low-density a-InGaZnO4 model with ρ = 5.53 g·cm⁻³, O atom (bonded to 1 Ga and 2 Zn; 2.66 Å from the defect) at interstitial H (charge -1; as H on metal; nearest metals Zn at 1.6 Å, Zn at 1.7 Å, In at 3.2 Å, In at 3.4 Å and Zn at 3.4 Å) / DFT-r2SCAN (remark: not checked against measurements; a learned potential made the glass; usually not the lowest form at this charge; without the cell's charged background, about 0.2 eV higher per unit of positive charge; with the core hole its sign may differ) / initial-state O 1s core-level shift (CLS) from the mean O binding energy in the defect-free film: -0.59 eV / O 1s binding energy shift without final-state effects, relative to the same atom in the absence of the defect: -0.23 eV